Simulation summary

According to r2SCAN+rVV10, a gain peak (mostly the antisymmetric C-H stretch of CH3 bonded to O) in the infrared difference spectrum (after less before, reacting groups only, field normal to the surface, 20 cm-1 line width) of the step O-HfCl3* + MeOH → O-HfCl2(OMe)* + HCl (earlier: HfCl4 binds at O-H and loses Cl as HCl) on OH-terminated α-cristobalite SiO2(101) with 4.9 single Si-OH groups per nm² (A_cell = 1.6 nm²) (remark: such values missed their lab check in r2SCAN+rVV10; the product may have lower forms) has a harmonic wavenumber of 3088 cm-1.